Calculations on AgNCO (Cm) with sX-LDA (remark: doubtful: it includes the strain energy of another functional's geometry) yield a configurational energy (Cmcm ordering taken as zero) of 34.87 meV atom⁻¹.